r²SCAN gives Al4BCP (space group Imma) a K_0 of 126 GPa.
r²SCAN gives BeSiP2 (space group Pna21) a K_0 of 99 GPa.
r²SCAN predicts that Ti4Mo3 (space group R-3) has a K_0 of 167 GPa.
r2SCAN+rVV10 predicts that MgAl2Te4 (space group P-42m) has a K_0 of 35 GPa.
GGA-PBEsol gives OsSb3 (space group Im-3) a K_0 of 102 GPa.
r2SCAN+U gives CuAlSiO4 (space group R-3) a K_0 of 127 GPa.
r2SCAN+rVV10 predicts that PtAuTe4 (space group P2/m) has a K_0 of 47 GPa.
GGA-PBEsol gives LiNiPtSb (space group P4/nmm) a K_0 of 140 GPa.
r²SCAN predicts that CsInSb2As2 (space group C2) has a K_0 of 17 GPa.
r²SCAN gives Na3PO4 (space group R3c) a K_0 of 50 GPa.
r²SCAN gives Ba3AlN3 (space group P-1) a K_0 of 41 GPa.
r2SCAN+U predicts that Mn3NbO8 (space group P2) has a K_0 of 199 GPa.
r2SCAN+rVV10 gives Ca9Sn3Si4O16I8 (space group P1) a K_0 of 32 GPa.
r²SCAN predicts that HfRh3B (space group Pm-3m) has a K_0 of 243 GPa.
r²SCAN predicts that Be4Al4C2Se3S3 (space group Pmm2) has a K_0 of 102 GPa.
r2SCAN+U gives Cu2HfO3 (space group P63cm) a K_0 of 112 GPa.
r²SCAN predicts that NaY2RuIrH12 (space group R3m) has a K_0 of 67 GPa.
r²SCAN gives Rh2Ir (space group P6_3/mmc) a K_0 of 313 GPa.
r²SCAN gives Lu2Sc6MgIr9 (space group R-3) a K_0 of 172 GPa.
r²SCAN gives Hf8Ti3Ta5Al12 (space group P6mm) a K_0 of 140 GPa.
r²SCAN predicts that Na3Li2SrNbNiAs4 (space group P1) has a K_0 of 44 GPa.
r2SCAN+U gives Fe2CrTi2O8 (space group Pc) a K_0 of 190 GPa.
r²SCAN predicts that ZrNb3In2C2 (space group P3m1) has a K_0 of 159 GPa.
r2SCAN+rVV10 gives AgCuAl2Te4 (space group I-4) a K_0 of 54 GPa.
r2SCAN+rVV10 predicts that SrCu2Ge2 (space group I4/mmm) has a K_0 of 84 GPa.
r2SCAN+rVV10 gives ZnGaAl2 (space group P4/mmm) a K_0 of 83 GPa.
r²SCAN predicts that LiCa4GaAs4 (space group P2_1) has a K_0 of 46 GPa.
r2SCAN+rVV10 gives (NH4)2K10LiZn6RhF28 (space group P1) a K_0 of 60 GPa.
r²SCAN gives KZrS2 (space group R-3m) a K_0 of 61 GPa.
r²SCAN gives GdFe3Al2 (space group P6/mmm) a K_0 of 106 GPa.
r2SCAN+rVV10 gives Na3AgTe2 (space group Ibam) a K_0 of 22 GPa.
r²SCAN predicts that Cu2NiMnO4 (space group C2/c) has a K_0 of 167 GPa.